Relaxed structures from a DFT study of interstitial H in amorphous In2O3 (in cells of 150 atoms)

They can include metastable forms and reference structures, such as a clean host or a free molecule. Learned potentials proposed many of the starting structures, and made any amorphous part.

A periodic cell (HIn60O90, charge +1), relaxed in r2SCAN:
151
Lattice="12.608 0 0 0 12.608 0 0 0 12.608" pbc="T T T"
In 7.503 9.316 0.182
H 2.652 2.07 0.372
O 11.392 7.343 0.402
O 4.146 11.283 0.429
O 2.203 2.93 0.468
O 9.46 0.178 0.557
In 12.017 5.342 0.62
In 11.078 1.546 0.794
O 6.739 0.917 0.901
O 4.143 5.403 1.013
In 6.042 6.465 1.112
O 8.279 6.739 1.102
O 2.864 8.148 1.075
In 10.609 11.03 1.306
O 12.09 3.273 1.5
O 9.067 9.54 1.544
O 12.128 12.514 1.527
In 8.617 4.664 1.627
In 4.489 9.473 1.64
In 4.777 3.344 1.713
O 6.505 10.316 1.729
O 1.799 10.909 1.802
O 9.444 2.68 1.871
O 1.248 5.576 1.913
In 0.988 8.98 1.867
In 5.362 12.302 1.948
In 10.096 7.726 2.046
O 6.534 4.514 2.21
In 8.335 0.954 2.338
In 1.408 3.453 2.414
O 11.037 5.748 2.518
O 4.404 1.5 2.601
In 3.184 6.487 2.591
O 11.643 9.23 2.597
O 5.183 7.65 2.656
O 9.597 11.867 3.14
In 0.927 12.17 3.112
O 3.277 4.029 3.223
In 7.987 10.427 3.231
O 4.312 10.911 3.169
In 10.819 3.668 3.265
O 1.409 1.581 3.439
O 1.589 7.801 3.539
O 6.974 12.444 3.489
O 8.944 4.777 3.747
In 0.215 6.151 3.736
O 9.412 8.138 4.006
O 0.098 4.038 4.127
In 3.42 1.459 4.449
O 7.786 2.453 4.409
In 6.864 4.375 4.405
O 10.858 1.916 4.48
O 12.247 11.173 4.476
O 3.938 6.466 4.686
In 5.658 7.939 4.715
In 11.337 9.106 4.778
O 6.827 9.791 4.772
O 2.276 12.102 4.904
O 7.063 6.362 5.114
In 9.421 6.367 5.133
In 10.529 12.277 5.061
In 0.356 2.218 5.244
O 11.534 6.936 5.2
In 4.126 11.037 5.184
In 6.827 0.834 5.31
O 5.231 3.45 5.319
In 3.348 4.564 5.345
O 3.976 8.993 5.543
O 4.841 0.393 5.595
O 1.502 5.832 5.589
In 2.261 7.821 5.611
In 9.354 2.638 5.788
O 9.902 10.324 5.76
O 2.416 2.65 5.852
O 8.85 0.471 6.035
O 10.298 4.569 6.151
O 0.608 9.157 6.181
In 0.84 11.369 6.261
O 12.268 0.557 6.358
In 7.952 9.907 6.526
In 12.394 5.369 6.723
O 6.326 8.398 6.881
O 0.062 3.292 7.027
O 7.417 4.428 7.076
In 6.921 6.476 7.319
O 4.142 11.004 7.34
O 6.648 1.438 7.404
In 5.678 3.332 7.449
O 9.043 6.674 7.358
O 3.794 4.412 7.484
In 4.558 9.061 7.803
O 7.112 11.415 7.837
O 9.505 2.437 7.905
O 2.745 7.914 7.858
In 5.15 0.044 8.001
O 12.029 6.996 8.016
In 11.593 1.852 8.149
In 2.127 3.064 8.067
In 9.347 4.626 8.118
In 8.6 0.425 8.184
O 1.294 10.94 8.203
O 8.749 9.312 8.342
In 0.759 8.857 8.394
O 10.714 0.037 8.531
O 1.378 5.12 8.508
O 3.33 1.172 8.55
In 10.244 7.985 8.568
In 3.265 6.032 8.749
O 5.393 6.548 8.771
O 0.768 1.793 9.208
O 11.12 4.18 9.315
O 11.536 9.523 9.355
O 5.504 3.127 9.483
In 1.756 12.491 9.473
O 5.493 9.389 9.705
In 7.564 10.262 9.69
In 12.483 5.799 9.85
O 8.434 4.837 10.02
O 8.738 12.085 10.097
O 5.378 0.119 10.161
In 10.98 11.478 10.197
O 2.716 3.454 10.306
O 0.869 7.697 10.273
O 10.583 6.973 10.404
In 4.17 1.842 10.539
In 5.764 7.428 10.647
O 3.562 6.596 10.84
O 2.86 10.244 10.815
In 9.932 3.396 10.889
O 0.289 11.959 10.909
In 6.696 3.804 10.963
O 7.863 8.238 10.96
In 4.816 10.946 11.109
In 0.927 2.576 11.192
O 8.171 2.341 11.251
O 2.463 0.773 11.419
In 11.708 8.642 11.39
O 11.497 2.118 11.46
In 8.844 6.42 11.488
O 0.656 4.805 11.603
In 2.416 8.306 11.566
O 6.919 10.929 11.598
In 7.793 0.321 11.791
O 6.616 5.742 11.772
In 3.174 4.734 11.888
O 10.529 10.317 11.906
O 4.904 3.191 12.178
O 0.769 9.402 12.437
In 1.758 11.419 12.362
O 9.897 4.785 12.508
O 5.571 8.283 12.594

A periodic cell (HIn60O90, charge +1), relaxed in HSE06:
151
Lattice="12.608 0 0 0 12.608 0 0 0 12.608" pbc="T T T"
In 7.496 9.303 0.142
O 10.944 7.272 0.206
H 2.433 1.796 0.372
O 4.22 11.219 0.44
O 9.514 0.164 0.521
O 2.029 2.669 0.479
In 11.941 5.369 0.667
In 11.121 1.547 0.801
O 6.8 0.807 0.882
O 4.138 5.314 1.108
In 6.018 6.418 1.101
O 8.162 6.587 1.061
O 2.881 8.147 1.109
In 10.62 11.006 1.278
O 12.046 3.306 1.543
O 9.07 9.508 1.501
In 8.547 4.552 1.642
In 4.552 9.437 1.617
O 12.083 12.508 1.573
O 6.552 10.304 1.711
In 4.746 3.249 1.757
O 1.78 10.954 1.755
O 9.437 2.616 1.92
In 1.039 9.035 1.931
O 1.255 5.56 1.952
In 5.395 12.251 1.957
In 10.053 7.717 2.074
O 6.506 4.42 2.24
In 8.379 0.863 2.291
In 1.387 3.423 2.392
O 11.081 5.83 2.529
O 4.432 1.404 2.617
In 3.167 6.527 2.561
O 5.218 7.633 2.645
O 11.652 9.162 2.568
O 9.615 11.81 3.13
In 0.912 12.186 3.102
In 8.006 10.405 3.205
O 4.362 10.839 3.168
In 10.809 3.683 3.282
O 3.253 3.779 3.288
O 1.357 1.573 3.473
O 7.019 12.463 3.508
O 1.573 7.821 3.559
O 8.969 4.797 3.716
In 0.236 6.15 3.754
O 9.397 8.137 4.009
O 0.074 4.051 4.152
In 3.39 1.49 4.428
In 6.84 4.396 4.398
O 12.248 11.158 4.449
O 10.852 1.936 4.491
O 7.767 2.536 4.552
O 3.903 6.426 4.597
In 5.666 7.944 4.689
O 6.883 9.757 4.737
In 11.346 9.111 4.759
O 2.281 12.082 4.874
O 7.059 6.348 5.127
In 9.416 6.369 5.139
In 10.545 12.275 5.064
O 11.524 6.953 5.179
In 4.122 11.035 5.163
In 6.831 0.858 5.321
In 0.335 2.219 5.271
In 3.33 4.561 5.342
O 5.231 3.538 5.382
O 3.985 8.968 5.517
O 4.836 0.408 5.557
O 1.5 5.858 5.614
In 2.249 7.847 5.612
In 9.391 2.641 5.818
O 9.942 10.314 5.787
O 2.401 2.655 5.879
O 8.871 0.479 6.037
O 10.261 4.595 6.187
O 0.62 9.204 6.189
In 0.844 11.404 6.247
O 12.251 0.544 6.34
In 7.968 9.934 6.498
In 12.361 5.38 6.688
O 6.339 8.442 6.825
O 0.051 3.316 7.035
O 7.345 4.53 7.314
In 6.915 6.552 7.325
O 9.045 6.699 7.342
O 4.207 10.984 7.297
O 6.611 1.473 7.407
In 5.648 3.364 7.492
O 3.77 4.457 7.506
O 2.722 7.969 7.832
In 4.584 9.039 7.797
O 7.159 11.466 7.768
O 9.448 2.486 7.912
O 12.046 7.03 7.944
In 5.121 0.068 7.954
In 2.152 3.096 8.071
In 8.627 0.475 8.175
In 9.291 4.672 8.177
O 1.326 11.035 8.2
In 11.578 2.044 8.289
O 8.684 9.284 8.341
In 0.785 8.951 8.391
O 3.332 1.247 8.543
In 10.267 8.053 8.464
O 10.756 0.217 8.64
O 1.372 5.111 8.553
In 3.211 6.102 8.719
O 5.315 6.729 8.695
O 0.803 1.944 9.317
O 11.077 4.151 9.288
O 11.53 9.581 9.3
O 5.469 3.182 9.542
In 1.714 12.602 9.49
In 7.524 10.348 9.612
O 5.524 9.434 9.689
In 12.444 5.877 9.775
O 8.751 12.08 10.049
O 5.408 0.089 10.083
O 8.486 4.911 10.186
O 0.848 7.758 10.232
In 11.011 11.517 10.186
O 10.625 7.018 10.25
O 2.812 3.532 10.464
In 4.189 1.797 10.559
In 5.791 7.466 10.616
O 3.554 6.664 10.779
In 9.982 3.407 10.945
In 6.814 3.751 10.927
O 2.9 10.108 10.894
O 0.322 11.911 10.916
O 7.864 8.093 11.031
In 4.798 10.979 11.091
O 8.241 2.29 11.199
In 0.925 2.902 11.239
O 2.683 0.515 11.343
In 11.694 8.66 11.341
O 11.549 2.158 11.495
O 0.326 4.905 11.558
In 9.121 6.504 11.609
In 2.382 8.226 11.604
O 6.943 10.907 11.554
In 3.919 4.787 11.702
O 6.039 5.572 11.667
In 7.848 0.278 11.774
O 10.566 10.338 11.875
O 5.037 3.009 12.255
In 1.811 11.342 12.308
O 0.72 9.257 12.501
O 9.874 4.7 12.596
O 5.594 8.24 12.599

A periodic cell (HIn60O90, charge -1), relaxed in r2SCAN:
151
Lattice="12.608 0 0 0 12.608 0 0 0 12.608" pbc="T T T"
O 5.569 8.269 0.022
In 7.497 9.321 0.191
O 11.347 7.351 0.393
O 2.311 3.083 0.464
O 4.152 11.262 0.455
O 9.466 0.183 0.563
In 11.981 5.353 0.629
In 11.059 1.558 0.77
O 6.757 0.866 0.932
O 4.132 5.396 0.953
In 6.027 6.408 1.102
O 8.266 6.722 1.1
O 2.851 8.143 1.068
In 10.607 11.05 1.308
O 12.075 3.282 1.483
O 9.071 9.554 1.543
O 12.137 12.531 1.509
In 4.623 3.285 1.567
In 8.589 4.633 1.612
In 4.482 9.44 1.657
O 9.46 2.682 1.841
O 6.493 10.268 1.754
O 1.791 10.903 1.811
O 1.218 5.626 1.896
In 0.997 8.964 1.882
In 10.075 7.724 2.044
In 5.358 12.278 1.977
O 6.507 4.48 2.168
In 1.429 3.443 2.328
In 8.304 0.988 2.396
O 11.021 5.755 2.525
O 4.438 1.494 2.639
In 3.195 6.423 2.609
O 11.643 9.231 2.586
O 5.158 7.601 2.658
O 9.596 11.89 3.14
In 0.929 12.185 3.106
O 3.259 4.102 3.21
In 7.995 10.419 3.24
O 4.295 10.877 3.186
In 10.826 3.66 3.258
O 1.413 1.584 3.426
O 6.956 12.369 3.511
O 1.615 7.793 3.552
O 8.959 4.726 3.744
In 0.216 6.146 3.746
O 9.383 8.143 3.995
O 0.123 4.029 4.079
O 7.779 2.338 4.2
In 6.875 4.309 4.378
In 3.436 1.438 4.458
O 10.835 1.953 4.526
O 12.229 11.193 4.455
O 3.942 6.441 4.729
In 5.67 7.907 4.707
In 11.319 9.121 4.76
O 6.813 9.774 4.758
O 2.289 12.074 4.899
O 7.109 6.345 5.046
In 9.421 6.342 5.109
In 10.521 12.313 5.058
In 0.371 2.248 5.23
O 11.524 6.99 5.164
In 4.142 10.995 5.211
In 6.807 0.842 5.288
O 5.223 3.367 5.283
In 3.353 4.532 5.366
O 4.839 0.349 5.618
O 1.483 5.824 5.593
In 2.263 7.809 5.622
O 3.995 8.956 5.562
O 9.875 10.348 5.729
O 2.424 2.619 5.836
In 9.27 2.685 5.784
O 8.839 0.51 6.024
O 10.437 4.623 6.142
O 0.59 9.173 6.154
In 0.839 11.36 6.239
O 12.295 0.555 6.323
In 7.935 9.92 6.518
O 7.775 4.008 6.61
In 12.416 5.352 6.767
O 6.366 8.422 6.864
O 0.114 3.254 7.061
H 5.655 5.266 7.116
In 6.87 6.481 7.276
O 6.647 1.422 7.394
In 5.795 3.376 7.381
O 8.957 6.622 7.372
O 4.18 10.95 7.374
O 3.7 4.364 7.517
O 2.668 7.925 7.844
O 7.136 11.43 7.838
In 4.578 8.987 7.86
In 5.15 0.039 8.005
O 9.618 2.392 7.96
O 11.981 7.029 7.997
In 11.654 1.751 8.124
In 2.114 3.048 8.126
In 9.382 4.586 8.055
In 8.622 0.433 8.173
O 1.27 10.939 8.191
O 8.73 9.317 8.341
In 0.714 8.862 8.37
O 1.324 5.159 8.529
O 10.733 12.542 8.461
O 3.345 1.151 8.566
In 10.196 7.973 8.566
In 3.221 6.038 8.757
O 5.207 6.905 8.781
O 0.78 1.754 9.261
O 11.114 4.266 9.304
O 5.547 3.184 9.408
O 11.498 9.522 9.351
In 1.791 12.451 9.477
In 7.566 10.295 9.703
O 5.508 9.497 9.752
O 8.404 4.828 9.927
In 12.447 5.846 9.863
O 8.757 12.113 10.099
O 5.423 0.168 10.169
In 10.979 11.473 10.19
O 2.712 3.467 10.327
O 0.822 7.746 10.272
O 10.538 6.999 10.407
In 4.204 1.904 10.549
In 5.717 7.492 10.69
In 9.981 3.396 10.841
O 2.856 10.278 10.824
In 6.722 3.792 10.945
O 3.458 6.605 10.869
O 0.28 11.961 10.919
O 7.848 8.262 10.966
In 4.818 11.022 11.128
O 8.232 2.344 11.235
In 1.073 2.418 11.339
O 2.518 0.689 11.372
In 11.68 8.656 11.394
O 11.569 2.151 11.465
In 8.798 6.408 11.459
O 0.622 4.908 11.611
In 2.384 8.343 11.56
O 6.942 10.957 11.628
O 6.624 5.767 11.719
In 7.806 0.343 11.807
O 10.513 10.332 11.909
In 2.846 4.845 11.959
O 5.093 3.067 12.136
In 1.75 11.43 12.38
O 9.866 4.783 12.47
O 0.743 9.413 12.455

A periodic cell (HIn60O90, charge -1), relaxed in r2SCAN:
151
Lattice="12.608 0 0 0 12.608 0 0 0 12.608" pbc="T T T"
In 7.466 9.246 0.169
O 4.171 11.239 0.433
O 9.527 0.161 0.547
O 2.315 3.073 0.482
O 11.731 7.453 0.529
In 12.018 5.354 0.614
In 11.101 1.538 0.841
O 6.783 0.755 0.919
O 4.106 5.366 0.957
In 5.997 6.399 1.04
O 8.275 6.761 0.999
O 2.839 8.111 1.02
In 10.674 11.04 1.283
O 9.103 9.577 1.398
O 12.062 3.289 1.518
O 12.196 12.533 1.526
In 4.563 3.249 1.577
In 8.602 4.695 1.602
In 4.469 9.426 1.625
In 0.932 8.91 1.756
O 6.516 10.2 1.775
O 1.793 10.853 1.778
O 9.417 2.676 1.878
O 1.242 5.577 1.914
In 10.131 7.769 1.902
In 5.391 12.233 2.002
O 6.503 4.495 2.136
In 8.349 0.902 2.331
In 1.411 3.422 2.346
O 10.994 5.773 2.479
O 11.637 9.337 2.545
In 3.172 6.462 2.566
O 5.15 7.587 2.623
O 4.466 1.46 2.661
O 9.631 11.865 3.108
In 0.997 12.153 3.1
In 10.785 3.701 3.25
O 3.251 4.001 3.248
In 8.095 10.296 3.226
O 4.295 10.854 3.176
O 1.405 1.586 3.458
O 1.569 7.819 3.495
O 7.02 12.383 3.522
O 8.908 4.819 3.738
In 0.2 6.163 3.702
O 9.339 8.265 3.769
O 0.06 4.063 4.119
In 6.771 4.362 4.32
O 7.745 2.484 4.431
In 3.445 1.518 4.476
O 10.802 2.004 4.525
O 12.251 11.221 4.456
O 3.869 6.469 4.673
In 5.632 7.938 4.686
In 11.319 9.165 4.705
O 6.83 9.751 4.741
O 2.293 12.106 4.91
In 9.325 6.516 4.992
In 10.528 12.345 5.034
O 6.961 6.326 5.09
O 11.476 7.016 5.066
In 0.332 2.245 5.241
In 4.13 11.036 5.194
In 6.849 0.809 5.311
O 5.169 3.445 5.325
In 3.29 4.578 5.363
O 3.969 8.984 5.536
O 4.849 0.386 5.599
O 1.428 5.862 5.595
In 2.227 7.84 5.571
O 9.859 10.377 5.623
In 9.289 2.759 5.822
O 2.377 2.661 5.886
O 8.867 0.524 6.035
O 0.57 9.171 6.145
In 0.818 11.4 6.241
O 12.251 0.583 6.348
O 10.156 4.769 6.267
H 9.052 7.651 6.405
In 7.978 9.846 6.492
In 12.282 5.393 6.674
O 6.342 8.408 6.874
O 12.595 3.331 7.008
O 7.403 4.434 7.069
In 6.932 6.492 7.335
O 4.136 10.98 7.349
O 6.65 1.444 7.394
In 5.663 3.336 7.447
O 3.768 4.421 7.495
O 2.684 7.928 7.814
In 4.55 9.018 7.794
O 7.103 11.411 7.784
O 9.476 2.452 7.906
In 5.161 0.032 7.988
O 11.898 6.971 8.002
In 2.117 3.081 8.116
In 8.609 0.406 8.168
In 11.584 1.94 8.216
O 1.253 10.941 8.175
In 9.259 4.587 8.265
In 0.707 8.849 8.34
O 8.888 9.496 8.318
O 3.352 1.179 8.535
O 1.337 5.129 8.497
O 10.729 0.106 8.559
O 8.601 6.56 8.569
In 10.149 7.956 8.642
In 3.203 6.053 8.741
O 5.267 6.668 8.68
O 0.788 1.808 9.236
O 11.529 9.501 9.339
O 11.109 4.117 9.367
In 1.781 12.482 9.429
O 5.548 3.129 9.479
O 5.492 9.394 9.688
In 7.55 10.238 9.654
In 12.442 5.783 9.834
O 5.408 0.116 10.137
O 8.75 12.029 10.067
O 8.467 4.544 10.223
O 0.88 7.696 10.206
In 11.007 11.468 10.161
O 2.738 3.462 10.328
O 10.645 6.974 10.54
In 4.203 1.859 10.554
In 5.737 7.406 10.598
O 3.514 6.6 10.827
O 2.892 10.278 10.751
O 7.838 8.24 10.922
O 0.311 11.984 10.883
In 10.008 3.301 11.017
In 6.727 3.652 11.056
In 4.834 10.967 11.097
In 1.103 2.405 11.341
In 8.759 6.354 11.317
O 2.532 0.689 11.351
O 8.254 2.205 11.354
In 11.766 8.648 11.369
O 11.628 2.094 11.53
In 2.441 8.345 11.489
O 0.652 4.886 11.597
O 6.924 10.882 11.589
O 6.577 5.715 11.685
In 7.842 0.219 11.804
In 2.858 4.837 11.94
O 10.615 10.328 11.883
O 5.08 2.977 12.188
O 0.833 9.464 12.341
In 1.796 11.434 12.347
O 9.95 4.82 12.533
O 5.528 8.241 12.556

A periodic cell (HIn60O90, charge -1), relaxed in HSE06:
151
Lattice="12.608 0 0 0 12.608 0 0 0 12.608" pbc="T T T"
In 7.484 9.249 0.143
O 4.213 11.216 0.424
O 9.553 0.166 0.527
O 2.293 3.08 0.494
O 11.689 7.425 0.505
In 12.021 5.349 0.639
O 6.816 0.695 0.885
In 11.107 1.555 0.867
O 4.08 5.345 1.003
In 5.995 6.371 1.041
O 8.286 6.721 1.001
O 2.852 8.151 1.037
In 10.678 11.037 1.276
O 9.12 9.555 1.368
In 4.547 3.223 1.55
O 12.062 3.3 1.555
In 8.595 4.667 1.616
In 4.527 9.422 1.607
O 12.144 12.552 1.592
O 1.774 10.928 1.748
In 0.96 8.987 1.786
O 6.556 10.197 1.753
O 9.416 2.652 1.915
In 10.142 7.758 1.89
O 1.284 5.562 1.974
In 5.409 12.222 1.993
O 6.506 4.487 2.141
In 8.362 0.858 2.288
In 1.407 3.413 2.371
O 11.029 5.777 2.497
In 3.159 6.552 2.537
O 11.647 9.343 2.528
O 4.491 1.432 2.594
O 5.17 7.588 2.613
O 9.614 11.833 3.094
In 0.976 12.171 3.121
In 8.111 10.267 3.204
O 4.34 10.824 3.162
In 10.791 3.711 3.273
O 3.26 3.775 3.325
O 1.396 1.583 3.491
O 1.535 7.853 3.498
O 7.032 12.408 3.513
O 8.917 4.833 3.729
In 0.206 6.17 3.72
O 9.366 8.257 3.744
O 0.058 4.073 4.149
In 6.753 4.379 4.322
In 3.491 1.676 4.411
O 10.8 2.018 4.54
O 7.718 2.534 4.506
O 12.217 11.216 4.461
O 3.816 6.456 4.602
In 5.624 7.947 4.679
In 11.299 9.168 4.687
O 6.884 9.698 4.718
O 2.235 12.042 4.902
In 9.325 6.519 4.98
In 10.507 12.341 5.021
O 6.922 6.32 5.092
O 11.467 7.026 5.068
In 4.077 11.071 5.156
In 6.83 0.822 5.296
In 0.341 2.25 5.266
O 5.149 3.489 5.34
In 3.264 4.604 5.382
O 4.811 0.427 5.509
O 3.957 8.992 5.507
O 1.413 5.896 5.623
In 2.212 7.867 5.568
O 9.856 10.372 5.623
In 9.294 2.759 5.827
O 2.37 2.685 5.915
O 8.859 0.528 6.022
O 0.564 9.171 6.169
In 0.785 11.395 6.242
O 12.239 0.587 6.346
O 10.14 4.768 6.272
H 8.99 7.646 6.364
In 7.981 9.829 6.481
In 12.252 5.403 6.668
O 6.311 8.401 6.861
O 12.582 3.353 7.02
O 7.375 4.455 7.121
In 6.932 6.505 7.341
O 4.18 10.998 7.296
O 6.61 1.434 7.368
In 5.654 3.346 7.448
O 3.766 4.446 7.507
O 2.706 7.946 7.817
In 4.55 9.046 7.777
O 7.13 11.41 7.763
O 9.469 2.449 7.9
In 5.145 0.047 7.981
O 11.89 6.954 8.016
In 8.626 0.396 8.143
In 2.119 3.106 8.131
In 11.581 1.961 8.216
O 1.261 10.956 8.171
In 9.244 4.581 8.274
In 0.708 8.863 8.346
O 8.86 9.445 8.309
O 3.337 1.189 8.538
O 1.361 5.135 8.541
O 8.625 6.553 8.522
O 10.738 0.138 8.594
O 5.284 6.654 8.714
In 10.15 7.942 8.671
In 3.213 6.078 8.752
O 0.782 1.832 9.237
O 11.524 9.496 9.34
O 11.095 4.114 9.382
In 1.762 12.518 9.406
O 5.554 3.096 9.475
In 7.546 10.25 9.617
O 5.503 9.39 9.671
In 12.444 5.784 9.839
O 8.751 12.024 10.038
O 5.364 0.089 10.111
O 8.474 4.563 10.245
O 0.874 7.717 10.198
In 11.032 11.46 10.152
O 2.734 3.447 10.363
In 4.204 1.85 10.553
O 10.64 6.971 10.55
In 5.765 7.402 10.602
O 2.92 10.235 10.784
O 3.494 6.59 10.85
O 7.846 8.204 10.931
O 0.334 11.97 10.866
In 10.012 3.304 11.027
In 6.728 3.649 11.037
In 4.852 10.948 11.091
O 2.53 0.681 11.342
O 8.261 2.205 11.33
In 1.117 2.386 11.351
In 8.773 6.341 11.367
In 11.77 8.641 11.378
In 2.431 8.326 11.499
O 11.651 2.131 11.577
O 0.653 4.941 11.623
O 6.947 10.871 11.553
O 6.563 5.694 11.698
In 7.883 0.212 11.78
O 10.658 10.343 11.879
In 2.836 4.837 11.956
O 5.098 2.955 12.18
In 1.821 11.412 12.309
O 0.839 9.438 12.36
O 9.953 4.786 12.564
O 5.557 8.219 12.558

A periodic cell (HIn60O90, charge -1), relaxed in r2SCAN:
151
Lattice="12.608 0 0 0 12.608 0 0 0 12.608" pbc="T T T"
In 7.59 9.238 0.162
O 11.54 7.419 0.413
O 4.173 11.226 0.443
O 9.529 0.168 0.475
O 2.312 3.114 0.515
In 11.961 5.378 0.609
In 11.078 1.58 0.765
O 8.307 7.217 0.784
O 6.784 0.748 0.902
O 4.215 5.345 0.963
In 6.137 6.431 0.979
O 2.877 8.108 1.03
In 10.706 11.066 1.254
In 4.368 3.15 1.521
O 12.013 3.325 1.49
In 8.207 4.417 1.508
O 9.171 9.674 1.518
O 12.19 12.569 1.481
In 4.549 9.386 1.598
O 6.561 10.22 1.74
In 1.021 8.944 1.823
O 1.804 10.901 1.795
O 9.387 2.631 1.86
O 1.239 5.619 1.872
In 10.099 7.767 1.951
In 5.383 12.208 1.994
In 8.393 0.833 2.273
In 1.336 3.47 2.366
O 11.038 5.843 2.539
O 4.334 1.356 2.641
O 6.251 3.54 2.603
In 3.237 6.407 2.571
O 5.223 7.551 2.608
O 11.697 9.219 2.592
H 6.311 2.621 2.918
O 9.663 11.891 3.115
In 0.981 12.208 3.084
In 10.699 3.763 3.204
O 3.184 4.055 3.246
In 8.084 10.363 3.222
O 4.346 10.777 3.181
O 1.389 1.617 3.455
O 1.642 7.793 3.52
O 7.021 12.43 3.514
O 8.806 4.81 3.62
In 0.218 6.183 3.704
O 9.363 8.174 3.913
O 0.01 4.08 4.099
O 10.853 1.942 4.405
O 12.292 11.203 4.432
In 3.432 1.479 4.508
O 7.79 2.464 4.594
In 6.841 4.34 4.599
O 3.958 6.452 4.7
In 5.674 7.961 4.656
In 11.365 9.121 4.729
O 6.842 9.806 4.737
O 2.318 12.117 4.894
In 9.382 6.387 5.022
In 10.577 12.303 5.024
O 7.053 6.383 5.102
In 0.315 2.262 5.221
O 11.494 6.968 5.174
In 4.15 11.03 5.185
In 6.886 0.766 5.368
O 5.147 3.386 5.396
In 3.307 4.562 5.363
O 4.013 8.976 5.548
O 4.881 0.368 5.614
O 1.476 5.848 5.578
In 2.279 7.824 5.582
O 9.908 10.337 5.643
In 9.441 2.593 5.806
O 2.373 2.648 5.893
O 8.907 0.423 6.072
O 10.233 4.605 6.09
O 0.616 9.182 6.135
In 0.848 11.411 6.23
O 12.251 0.581 6.334
In 7.977 9.947 6.484
In 12.344 5.393 6.678
O 6.395 8.462 6.867
O 0.009 3.326 7.005
O 7.331 4.471 7.056
In 6.899 6.522 7.303
O 4.139 10.988 7.343
O 6.676 1.426 7.447
O 9.019 6.689 7.358
In 5.638 3.297 7.487
O 3.768 4.433 7.512
O 2.701 7.935 7.817
In 4.573 9.027 7.778
O 7.113 11.42 7.811
O 9.49 2.468 7.903
In 5.175 0.013 8.028
O 12.011 7.007 7.987
In 2.139 3.085 8.117
In 9.304 4.637 8.085
In 8.618 0.44 8.209
O 1.28 10.971 8.172
In 11.608 1.969 8.253
In 0.755 8.877 8.342
O 8.884 9.454 8.265
O 1.349 5.127 8.496
O 10.746 0.145 8.588
O 3.39 1.191 8.566
O 5.272 6.732 8.64
In 10.233 7.997 8.557
In 3.211 6.061 8.747
O 0.821 1.818 9.239
O 11.12 4.175 9.267
O 11.561 9.541 9.32
O 5.548 3.168 9.503
In 1.8 12.49 9.458
O 5.478 9.448 9.668
In 7.585 10.217 9.655
In 12.465 5.815 9.825
O 8.47 4.81 10.004
O 8.757 12.037 10.066
O 5.448 0.134 10.183
O 0.885 7.728 10.227
In 11.016 11.489 10.173
O 2.751 3.497 10.356
O 10.6 6.993 10.393
In 4.223 1.881 10.585
In 5.738 7.482 10.569
O 7.844 8.263 10.746
O 3.518 6.634 10.819
O 2.892 10.308 10.774
In 9.988 3.445 10.919
O 0.316 11.989 10.902
In 6.744 3.771 11.028
In 4.868 10.963 11.125
O 8.258 2.3 11.225
In 1.1 2.461 11.332
O 2.524 0.726 11.376
In 8.812 6.444 11.42
In 11.76 8.657 11.352
O 11.605 2.187 11.465
In 2.44 8.372 11.516
O 0.646 4.906 11.595
O 6.581 5.806 11.568
O 6.969 10.872 11.596
In 7.802 0.282 11.747
O 10.581 10.317 11.865
In 2.862 4.897 11.962
O 5.119 2.973 12.185
O 0.815 9.454 12.4
In 1.803 11.448 12.363
O 9.902 4.848 12.509
O 5.57 8.277 12.537
